* LaAlNb2O8 (C2): GGA-PBE mean distance between the aluminum site and the 8 closest atoms 2.329 Å
* AlNbO4 (P2/c): GGA-PBEsol mean distance between the aluminum site and the 8 closest atoms 2.181 Å
* monoclinic AlW3 (P2/m, no. 10): GGA-PBE mean distance between the aluminum site and the 8 closest atoms 2.749 Å
* monoclinic LaAlTa2O8 (P2, no. 3): GGA-PBE mean distance between the aluminum site and the 8 closest atoms 2.338 Å